## tin titanium oxide SnTiO<sub>3</sub> (Amm2), on the lattice of GeTiO3
r2SCAN meta-GGA results
effective mass of electrons: 1.00 m_0

## palladium platinum germanide PdPtGe (P6<sub>3</sub>mc), +1.2% biaxial strain in the (0001) plane
r2SCAN meta-GGA results
mean density of states in a window of roughly ±0.2 eV centred on E<sub>F</sub>: 0.333 states/eV per atom
ΔE vs. the undeformed cell: 3.223 meV atom⁻¹
average in-plane normal stress (+ tensile, − compressive): 2.599 GPa

## magnesium mercury sulfide MgHg<sub>2</sub>S<sub>3</sub> (Cc), -2.4% uniaxial strain along [010]
mTASK results
theoretical band-gap energy: 2.0 eV

## Ba<sub>2</sub>MnTeO<sub>6</sub> (I4/mmm)
DFT (PBEsol) results
remark: not the ground state
theoretical band-gap energy: 0.0 eV

## AgZn<sub>5</sub> intermetallic (P4/mmm)
PET-OMAD-S (machine-learned potential) results
θ<sub>D</sub> from elastic constants: 197.3 K

## gold silver indium antimonide Au<sub>3</sub>AgIn<sub>3</sub>Sb<sub>2</sub> (I-4m2), -2% biaxial strain in the (110) plane
HSE06 hybrid DFT results
mean atomic volume: 24 Å³ per atom

## α-nickel(II) sulfide (P6<sub>3</sub>/mmc), -1.5% biaxial strain in the (0001) plane
PET-OMAD-S (machine-learned potential) results
ΔE vs. the undeformed cell: 1.958 meV atom⁻¹
average in-plane normal stress (+ tensile, − compressive): -1.964 GPa

## W<sub>3</sub>Mo<sub>4</sub> intermetallic (Fmm2), at 2 GPa
r2SCAN meta-GGA results
mean density of states in a window of roughly ±0.2 eV centred on E<sub>F</sub>: 0.519 states/eV per atom

## lead tin zinc telluride PbSnZn<sub>2</sub>Te<sub>4</sub> (P3m1)
DFT (PBEsol) results
ΔE<sub>f</sub>: -0.2 eV/atom

## ordered Ge<sub>1.5</sub>Si<sub>1.5</sub>C (Pm), +0.5% biaxial strain in the (001) plane
AM05 results
mean density of states in a window of roughly ±0.2 eV centred on E<sub>F</sub>: 0.162 states/eV per atom

## ordered Hf<sub>0.5</sub>Zr<sub>0.5</sub>N (C2/m)
r2SCAN meta-GGA results
mean density of states in a window of roughly ±0.4 eV centred on E<sub>F</sub>: 0.303 states/eV per atom

## RuPt<sub>2</sub>NiAl<sub>4</sub> intermetallic (Cmmm), +2% biaxial strain in the (010) plane
PET-OMat-S (machine-learned potential) results
mean atomic volume: 14 Å³ per atom

## In<sub>4</sub>AlN<sub>2</sub>As<sub>3</sub> (Cm)
MACE-MPA-0 (machine-learned potential) results
remark: doubtful
ΔE<sub>f</sub>: -0.1 eV/atom

## Cd<sub>3</sub>Y<sub>4</sub>Fe<sub>2</sub> intermetallic (P2/m)
HSE06 hybrid DFT results
remark: doubtful: it relaxed to a cell whose proportions differ from the given one's by over 8%
ΔE<sub>f</sub>: -0.2 eV/atom

## lead zinc oxide PbZn<sub>2</sub>O<sub>3</sub> (Immm), at 5 GPa
PBEsol+U results
effective mass of electrons: 0.92 m_0

## Zr<sub>2</sub>N<sub>2</sub>Te (Immm), +3% biaxial strain in the (001) plane
HSE06 hybrid DFT results
mean atomic volume: 20 Å³ per atom

## scandium hafnium nitride Sc<sub>3</sub>HfN<sub>4</sub> (Cmmm)
optB88-vdW results
mean density of states in a window of roughly ±0.2 eV centred on E<sub>F</sub>: 0.147 states/eV per atom

## lutetium fluoride (P6<sub>3</sub>/mmc)
DFT-LDA results
theoretical minimum direct band gap: 7.395 eV

## MAX-phase V<sub>2</sub>GaC, -0.5% uniaxial strain along [1-100]
r2SCAN meta-GGA results
c-axis lattice parameter: 12.81 angstrom
calculated density: 6.489 g/cm3
⟨d<sub>NN</sub>⟩: 2.177 angstrom
distance from gallium to the closest atom in its first coordination shell: 2.691 angstrom
first-shell Ga bond distance (max.): 2.919 angstrom
⟨ε<sub>⊥</sub>⟩: 0.111 %
lab value: unstrained V2GaC (MAX phase, P63/mmc): a = 2.93, c = 12.84 Å; unstrained V2GaC (P63/mmc): density = 6.39 g/cm³ (theoretical density from lattice parameters)

## Mn<sub>2</sub>Ru<sub>5</sub>RhGa<sub>4</sub> intermetallic (Cm), +2% biaxial strain in the (010) plane
PBEsol+DMFT results
remark: not the ground state
long-time d-shell moment in the paramagnet (maximum over sites): 3.091 μB
maximum instantaneous local moment of a d shell: 3.369 μB

## A15 Cr<sub>3</sub>Ge, +1% uniaxial strain along [111]
DFT (PBEsol) results
mean atomic volume: 12 Å³ per atom

## calcium tin sulfide CaSn<sub>2</sub>S<sub>3</sub> (P-3m1)
WC results
elastic stiffness c13: 48.07 GPa
elastic stiffness c33: 94.98 GPa
elastic stiffness c44: 51.41 GPa
Poisson's ratio (Hill): 0.266
polycrystalline longitudinal sound velocity: 5.009 km/s
transverse sound velocity v<sub>t</sub> of the polycrystalline aggregate: 2.828 km/s

## potassium oxide (Pnma)
DFT (PBEsol) results
min. optical phonon freq. at Γ (imag. as negative): 61.85 cm⁻¹
optical absorption threshold at 10 per micron: 3.673 eV
R at 589 nm: 11.05 %
n(589 nm): 1.996
k (589 nm): 0.000
n(193 nm): 1.416

## neptunium monosulfide (Fm-3m)
PET-OMat-S (machine-learned potential) results
mean atomic volume: 21 Å³ per atom

## magnesium aluminum niobium carbide MgAl<sub>2</sub>Nb<sub>6</sub>C<sub>3</sub> (Cc)
DFT (PBEsol) results
mean density of states in a window of roughly ±0.4 eV centred on E<sub>F</sub>: 0.388 states/eV per atom
energy measured from that of the Cm ordering with an unlike-pair fraction of 67%: 0.073 meV atom⁻¹

## copper nickel oxide CuNiO<sub>2</sub> (I4<sub>1</sub>22), +3% biaxial strain in the (100) plane
PBEsol+DMFT results
long-time d-shell moment in the paramagnet (maximum over sites): 1.807 μB
maximum instantaneous local moment of a d shell: 1.860 μB

## Ga<sub>6</sub>P<sub>2</sub>BiSb<sub>3</sub> (P3m1)
r2SCAN+D3(BJ) results
R at 589 nm: 38.84 %
n(589 nm): 4.214
k (589 nm): 0.614
n(193 nm): 1.027
k (193 nm): 2.534

## hafnium nickel germanide HfNiGe (P4/nmm), on the lattice of TaNiGe
MS-PBEl results
mean density of states in a window of roughly ±0.2 eV centred on E<sub>F</sub>: 0.513 states/eV per atom

## Ta5V3N6 (C2/m)
BEEF-vdW results
mean density of states in a window of roughly ±0.4 eV centred on E<sub>F</sub>: 0.477 states/eV per atom

## MoSi<sub>4</sub>C<sub>5</sub> (R3m), +1% biaxial strain in the (0001) plane
PBEsol+DMFT results
long-time d-shell moment in the paramagnet (maximum over sites): 0.159 μB
maximum instantaneous local moment of a d shell: 1.748 μB
quasiparticle mass renormalisation: 1.133

## rubidium molybdenum bromide RbMoBr<sub>6</sub> (R-3m)
AM05 results
mean density of states in a window of roughly ±0.2 eV centred on E<sub>F</sub>: 0.696 states/eV per atom
spin polarisation of the electronic states near the Fermi level: 98.72 %
max. atomic spin moment m<sub>s</sub>: 0.837 μB

## Ca3Al2S5Se (R3)
DFT (PBEsol) results
effective mass of electrons: 0.37 m_0